Simulation summary

formula & space group & case & theory & remark & result & lab value \\
\hline
Nb$_4$Be$_2$C$_5$ & No. 164 & - & DFT-r2SCAN & - & bulk modulus 285 GPa & - \\
GdTiMoO6 & P212121 & - & r²SCAN+U & the magnetic order is undecided & largest atomic moment 6.87 μB; magnetisation 0.00 T; lead of parallel spins over the best other order -1 meV per magnetic atom & - \\
LaTiAsO$_6$ & No. 182 & temperature: 300 & Boltzmann equation in r²SCAN+U & - & mean lattice thermal conductivity at 300 K by the Boltzmann equation in r2SCAN+U 7.82 W/(m K); lattice thermal conductivity in its worst direction at 300 K by the Boltzmann equation in r2SCAN+U 7.45 W/(m K); ratio of the best direction's lattice thermal conductivity to the worst's at 300 K by the Boltzmann equation in r2SCAN+U 1.07; mean width of the phonons, as a share of their frequency, at 300 K by the Boltzmann equation in r2SCAN+U 1.60 %; share of the lattice thermal conductivity that is tunnelling between modes at 300 K by the Boltzmann equation in r2SCAN+U 4.30 % & - \\
KBa2V4Si2N11 & P4bm & - & an optimally tuned hybrid with spin-orbit coupling & - & computed band gap 1.90 eV & - \\
BaYZrN3 & C2/c & - & the Wannier-Mott model (on r²SCAN's masses and permittivity) & by the Wannier-Mott model & computed binding energy of the exciton that the optical gap counts 0.10 eV & - \\
ordered MgSe$_{0.5}$S$_{0.5}$ & No. 166 & - & r²SCAN+rVV10 & - & energy of formation -1.57 eV per atom & - \\
Cs$_2$Al$_7$Sb$_5$ & No. 115 & - & DFT-HSE06 & - & energy of formation -0.21 eV per atom & - \\
Cu3AuAs & P4/nmm & - & r²SCAN+D4 & - & density 10.70 g/cm³; states at Fermi level 0.30 per eV per atom & - \\
TaCoSi & No. 216 & temperature: 300, mass of: Co, mass: 28.0 & Boltzmann equation in r²SCAN, with Co's mass set to 28 & - & share of the lattice thermal conductivity that is tunnelling between modes at 300 K by the Boltzmann equation in r2SCAN, with one element's mass changed 0.07 %; share of the heat-carrying phonons' scattering that is by four-phonon collisions at 300 K by the Boltzmann equation in r2SCAN, with one element's mass changed 6.8 %; free path beyond which half of the heat is carried at 300 K by the Boltzmann equation in r2SCAN, with one element's mass changed 191.8 nm; lattice thermal conductivity along a at 300 K by the Boltzmann equation in r2SCAN, with one element's mass changed 63.25 W/(m K); lattice thermal conductivity along b at 300 K by the Boltzmann equation in r2SCAN, with one element's mass changed 63.25 W/(m K); lattice thermal conductivity along c at 300 K by the Boltzmann equation in r2SCAN, with one element's mass changed 63.25 W/(m K) & - \\
Li$_2$CoSi$_3$ & No. 194 & - & DFT-r2SCAN & - & shear modulus 83 GPa; Young's modulus 198 GPa & - \\
Mg$_2$Ni$_4$SnSb & No. 123 & - & DFT-r2SCAN & - & volume 14.2 Å³ per atom & - \\
NdBiBr & No. 129 & - & r²SCAN+rVV10 & - & density 7.82 g/cm³; energy above competing phases 233 meV/atom; states at Fermi level 0.42 per eV per atom & - \\
InGe$_2$P & No. 31 & - & r²SCAN+rVV10 & - & energy of formation -0.14 eV per atom & - \\
ordered InGeSiAs$_{0.2}$P$_{0.8}$ & No. 31 & - & r²SCAN, of the electrons alone, at long wavelengths & - & refractive index 3.475; birefringence 0.127 & - \\
Ti3Si & P63/mmc & (10-10) surface & DFT-r2SCAN & - & work function 4.00 eV & - \\
CsBa$_2$Ir & No. 63 & - & DFT-r2SCAN & - & spin polarisation of the current, negative for the minority spin 0.00 %; lowest plasma frequency of any direction 1.68 eV; highest plasma frequency of any direction 2.33 eV; resistivity times mean free path 37.9 10⁻¹⁶ Ω m²; resistivity times mean free path, along the best axis 30.8 10⁻¹⁶ Ω m²; resistivity times mean free path, along the worst axis 59.5 10⁻¹⁶ Ω m² & - \\
Y2Te3 & P2/m & - & rev-vdW-DF2 & - & density 5.45 g/cm³; energy above competing phases 71 meV/atom; states at Fermi level 0.20 per eV per atom & - \\
L21 Cu$_2$MnIn & - & - & r²SCAN, Reuss's bound at 300 K & - & Reuss bulk modulus at 300 K by r2SCAN 103.1 GPa & - \\
SrHo$_2$Te$_3$ & No. 164 & - & r²SCAN, from the Fermi surface & - & mean plasma frequency 2.95 eV & - \\
calcite-type aluminium orthoborate & - & - & G₀W₀@r²SCAN & - & computed band gap by G0W0 9.44 eV & - \\
Si2As11 & P2/m & - & DFT-r2SCAN & - & electronic permittivity by r2SCAN 13.30 & - \\
ThOs$_4$As$_{10}$P$_2$ & No. 12 & temperature: 300 & Boltzmann equation in PET-MAD, on a structure that the potential relaxed and DFT didn't & - & mean lattice thermal conductivity at 300 K by the Boltzmann equation in a learned potential 3.37 W/(m K); lattice thermal conductivity in its best direction at 300 K by the Boltzmann equation in a learned potential 3.51 W/(m K); lattice thermal conductivity in its worst direction at 300 K by the Boltzmann equation in a learned potential 3.22 W/(m K); ratio of the best direction's lattice thermal conductivity to the worst's at 300 K by the Boltzmann equation in a learned potential 1.09; mean lattice thermal conductivity with one isotope of each element at 300 K by the Boltzmann equation in a learned potential 3.38 W/(m K); mean width of the phonons, as a share of their frequency, at 300 K by the Boltzmann equation in a learned potential 1.23 % & - \\
Rb$_3$HgO(PO$_4$) & No. 8 & - & DFT-HSE06 & - & computed least direct gap 4.18 eV & - \\
Nd$_7$ThB$_{48}$ & No. 139 & - & DFT-r2SCAN & - & bulk modulus 184 GPa & - \\
Ca$_3$Zr$_2$Ta$_2$O$_{12}$ & No. 2 & - & r²SCAN, of the electrons alone, at long wavelengths & - & birefringence 0.055; refractive index 2.112 & - \\
marcasite iron ditelluride & No. 58 & - & DFT-r2SCAN & - & density 8.13 g/cm³; cohesive energy 3.13 eV/atom & density 8.094 g/cm³ (frohbergite, X-ray), cohesive energy 3.02 eV per atom (atomization enthalpy at 298 K, from formation enthalpy) \\
Ti$_3$Fe$_4$SiTe$_2$ & No. 156 & - & r²SCAN+rVV10 & - & shear modulus 108 GPa; Young's modulus 270 GPa & - \\
(110) Al$_2$SnTe surface & No. 122 & - & DFT-r2SCAN & - & surface energy 0.57 J/m² & - \\
YRhSi$_2$ & No. 63 & - & r²SCAN+rVV10 & - & volume 17.5 Å³ per atom & - \\
Mg6Au3Sn & P4/mmm & (001) surface & DFT-PBEsol & - & work function 4.27 eV & - \\
I-copper tungsten selenide & - & temperature: 900, bands: hse06, carriers: electrons, doping: 19 & AMSET without the carriers' screening of phonons (r²SCAN's bands fitted to HSE06's, with spin-orbit coupling) & - & mobility of electrons at 900 K by AMSET 4 cm²/(V s); mobility of electrons at 900 K by AMSET along the second-best axis 5 cm²/(V s); share of polar phonons in the pure crystal's scattering of electrons at 900 K 69 %; rate at which polar phonons scatter electrons in the pure crystal at 900 K 73.3 per ps; mobility with 10¹⁹ electrons per cm³ at 900 K by AMSET 2 cm²/(V s); conductivity with 10¹⁹ electrons per cm³ at 900 K by AMSET 4 S/cm & - \\
ordered In$_{0.5}$Ga$_{0.125}$Al$_{0.375}$TeI$_{0.5}$Br$_{0.5}$ & No. 156 & - & r²SCAN+rVV10 & - & energy of formation -0.65 eV per atom & - \\